{"formula": "Fm-3m Ag(111) on I41/amd YPO4(110)", "xc": "r2SCAN+rVV10", "closest atomic contact across the interface [angstrom]": 2.41, "dipole-induced potential shift at the interface [eV]": 0.140}